Computed values

With TM, we obtain for CrWN₂ in #8 ((001)-plane biaxial strain: -2.25%) a density of states within about 0.4 eV of the Fermi level of 0.424 states/eV per atom and a largest spin moment on one atom of 2.221 μB.